| Formula | Space group | Functional | Volume [Å³ per atom] |
|---|---|---|---|
| Ba₃RaF₈ | #221 | r²SCAN | 20.3 |